Simulation summary

ordered Zr2CTe0.5Se0.5 in P-6m2
functional: SevenNet-l3i5 (machine-learned potential)
remark: without LO-TO splitting
highest zone-center phonon frequency: 611 cm⁻¹

K2Sc2O2TeS in Pmm2
functional: r2SCAN meta-GGA
theoretical band gap: 0.00 eV